{"formula": "Sr2SnGe", "sg": "P21/m", "xc": "DFT (r2SCAN)", "reflectance (450 nm) [%]": 44, "reflectance (550 nm) [%]": 45, "reflectance (633 nm) [%]": 41, "reflectance (650 nm) [%]": 40}
{"formula": "CsBiSnTe3", "sg": "P21/m", "xc": "r2SCAN + spin-orbit coupling", "valence spin splitting [meV]": 0.00, "valence spin splitting coefficient α [eV Å]": 0.00, "conduction spin splitting [meV]": 0.00, "conduction spin splitting coefficient α [eV Å]": 0.00}
{"formula": "orthorhombic MgNiAs", "sg": "Pnma", "xc": "DFT (r2SCAN)", "nearest neighbours (Ni–As) [Å]": 2.38, "nearest neighbours (Mg–As) [Å]": 2.75}
{"formula": "triclinic C₁₂H₁₇PS", "sg": "P1", "xc": "r2SCAN+rVV10", "electron density of states mass [m_e]": 9.1, "effective density of conduction states at 300 K [per cm³]": 6.9e+20, "distance to the next conduction band [eV]": 0.07, "hole mass [m_e]": 8.6, "hole density of states mass [m_e]": 11, "effective density of valence states at 300 K [per cm³]": 9.4e+20}
{"formula": "triclinic Pb₂AuI₇", "sg": "P1̄", "xc": "r2SCAN+rVV10", "mean Bader charge (Pb) [e]": 1.03, "mean Bader charge (Au) [e]": 0.15, "mean Bader charge (I) [e]": -0.32}
{"formula": "orthorhombic Hf₃ZrCo", "sg": "Cmmm", "xc": "DFT (r2SCAN)", "electrons per atom (filled shells, Hf 5d)": 3.1, "band centre from the Fermi level (filled shells, Hf 5d) [eV]": -1.94, "electrons per atom (filled shells, Zr 4d)": 3.1, "band centre from the Fermi level (filled shells, Zr 4d) [eV]": -1.43, "electrons per atom (filled shells, Co 3d)": 7.9, "band centre from the Fermi level (filled shells, Co 3d) [eV]": -2.17}
{"formula": "triclinic RbTl₂TiBr₆", "sg": "P1̄", "xc": "r2SCAN+U+rVV10", "mean electron effective mass [electron masses]": 4.30}
{"formula": "tetragonal Rh₂PdSn₂", "sg": "P4/mbm", "xc": "DFT (r2SCAN)", "electrons per atom (filled shells, Sn 5p)": 2.5, "band centre from the Fermi level (filled shells, Sn 5p) [eV]": -3.99}
{"formula": "orthorhombic LaY₂Se₄", "sg": "Cmcm", "xc": "r2SCAN+rVV10", "colour CIELAB (L*)": 47, "colour CIELAB (a*)": 0.00, "colour CIELAB (b*)": -10, "colour CIELAB (C*)": 10}
{"formula": "rhombohedral Ra₂MnB₆O₁₂", "sg": "R3̄", "xc": "r2SCAN+U", "field gradient Vzz (B) [×10²¹ V/m²]": 2.54, "field gradient's asymmetry (B)": 0.67, "quadrupole coupling size (B) [MHz]": 2.50, "highest NQR line (B) [MHz]": 1.34}
{"formula": "trigonal Tl₃Zn₂NiF₉", "sg": "P3̄m1", "xc": "r2SCAN+U", "volume [Å³ per atom]": 14}
{"formula": "YScAu2Ga2", "sg": "P-3m1", "xc": "DFT (r2SCAN)", "states at Fermi level with spin-orbit coupling [per eV per atom]": 0.34}